Within DFT-r2SCAN, tetragonal HfTi4N4 in I4/m, tetragonal is found to have a Ti–N nearest-neighbor distance of 2.06 angstrom and a Hf–N nearest-neighbor distance of 2.20 angstrom. Within r²SCAN+rVV10, orthorhombic AgVO3·H2O in Pnma, orthorhombic is found to have an O–H nearest-neighbor distance of 0.98 angstrom, a V–O nearest-neighbor distance of 1.63 angstrom and an Ag–O nearest-neighbor distance of 2.19 angstrom. monoclinic La2CdCl8 in C2/m, monoclinic was studied in r²SCAN+rVV10, where its Cd–Cl nearest-neighbor distance equals 2.65 angstrom and its La–Cl nearest-neighbor distance equals 2.77 angstrom. Within r²SCAN+rVV10, triclinic C7H9N2NaO6 in P-1, triclinic is found to have an O–H nearest-neighbor distance of 0.98 angstrom, a N–H nearest-neighbor distance of 1.02 angstrom, a C–H nearest-neighbor distance of 1.08 angstrom, an O–N nearest-neighbor distance of 1.23 angstrom, a C–O nearest-neighbor distance of 1.26 angstrom and a C–N nearest-neighbor distance of 1.37 angstrom. monoclinic YCrI6 in C2, monoclinic was studied in r²SCAN+U+rVV10, where its Cr–I nearest-neighbor distance equals 2.76 angstrom and its Y–I nearest-neighbor distance equals 3.00 angstrom. tetragonal Ba2Cu3O4Cl2 in I4/mmm, tetragonal was studied in DFT-r2SCAN, where its Cu–O nearest-neighbor distance equals 1.92 angstrom, its Ba–O nearest-neighbor distance equals 2.77 angstrom and its Ba–Cl nearest-neighbor distance equals 3.17 angstrom. trigonal CoMn2O6 in P-31m, trigonal was studied in r²SCAN+U+rVV10, where its Co–O nearest-neighbor distance equals 1.88 angstrom and its Mn–O nearest-neighbor distance equals 1.90 angstrom. triclinic La4Zr3O12 in P1, triclinic was studied in DFT-r2SCAN, where its Zr–O nearest-neighbor distance equals 2.06 angstrom and its La–O nearest-neighbor distance equals 2.33 angstrom. Within DFT-r2SCAN, CaTi4(PO4)6 in R-3 is found to have a P–O nearest-neighbor distance of 1.52 angstrom, a Ti–O nearest-neighbor distance of 1.87 angstrom and a Ca–O nearest-neighbor distance of 2.43 angstrom. scheelite SrWO4 in I41/a was studied in DFT-r2SCAN, where its W–O nearest-neighbor distance equals 1.79 angstrom and its Sr–O nearest-neighbor distance equals 2.58 angstrom. monoclinic Zr2Nb2C3 in C2/m, monoclinic was studied in DFT-r2SCAN, where its Nb–C nearest-neighbor distance equals 2.17 angstrom and its Zr–C nearest-neighbor distance equals 2.29 angstrom. Within r²SCAN+rVV10, orthorhombic Ir2S2BrCl in Pmm2, orthorhombic is found to have an Ir–S nearest-neighbor distance of 2.33 angstrom, an Ir–Cl nearest-neighbor distance of 2.43 angstrom and an Ir–Br nearest-neighbor distance of 2.54 angstrom. Within r²SCAN+rVV10, PtSnO4 in C2/m is found to have a Pt–O nearest-neighbor distance of 2.02 angstrom and a Sn–O nearest-neighbor distance of 2.10 angstrom. Ti6Al2N in P-3m1 was studied in DFT-r2SCAN, where its Ti–N nearest-neighbor distance equals 2.07 angstrom and its Ti–Al nearest-neighbor distance equals 2.87 angstrom. orthorhombic Ca2Ir2B in Immm, orthorhombic was studied in DFT-r2SCAN, where its Ir–B nearest-neighbor distance equals 2.12 angstrom and its Ca–Ir nearest-neighbor distance equals 2.97 angstrom. monoclinic RbCl5 in Cm, monoclinic was studied in r²SCAN+rVV10, where its shortest Cl–Cl bond length equals 2.04 angstrom and its Rb–Cl nearest-neighbor distance equals 3.24 angstrom. monoclinic TiV8 in C2/m, monoclinic was studied in DFT-r2SCAN, where its shortest V–V bond length equals 2.55 angstrom and its Ti–V nearest-neighbor distance equals 2.64 angstrom. Within DFT-r2SCAN, monoclinic Sc5Zr4N10 in C2/m, monoclinic is found to have a Sc–N nearest-neighbor distance of 2.15 angstrom and a Zr–N nearest-neighbor distance of 2.15 angstrom. Within r²SCAN+rVV10, triclinic ThS2Br2 in P-1, triclinic is found to have a shortest S–S bond length of 2.09 angstrom, a Th–S nearest-neighbor distance of 2.82 angstrom and a Th–Br nearest-neighbor distance of 2.93 angstrom. Within DFT-r2SCAN, orthorhombic Ho2FeC4 in Ibam, orthorhombic is found to have a shortest C–C bond length of 1.37 angstrom, a Fe–C nearest-neighbor distance of 1.90 angstrom and a Ho–C nearest-neighbor distance of 2.37 angstrom. Within r²SCAN+rVV10, tetragonal Ba3TiS5 in I4/mcm, tetragonal is found to have a Ti–S nearest-neighbor distance of 2.24 angstrom and a Ba–S nearest-neighbor distance of 3.09 angstrom. Within r²SCAN+rVV10, orthorhombic Ag2SnTe3 in Imm2, orthorhombic is found to have an Ag–Te nearest-neighbor distance of 2.74 angstrom and a Sn–Te nearest-neighbor distance of 2.74 angstrom. Within DFT-r2SCAN, triclinic CuCr2O6 in P-1, triclinic is found to have a Cr–O nearest-neighbor distance of 1.61 angstrom and a Cu–O nearest-neighbor distance of 1.93 angstrom. Within DFT-r2SCAN, CaRuO4 in Pbcn is found to have a Ru–O nearest-neighbor distance of 1.79 angstrom and a Ca–O nearest-neighbor distance of 2.32 angstrom.